At the r2SCAN+rVV10 on rescaled PBEsol geometries level, molybdenum as a solute on the (111) face of Cu (copper) [Fm-3m] (unreconstructed vicinal (557), A-type steps, 12.4 Å terraces, Mo substituting for a surface-layer Cu atom at the step foot, one per 7.6 Å of step length) (remark: relaxed with another moment than this method's; a lower electronic state may be missing) shows a local magnetic moment on Mo of 1.7 μB.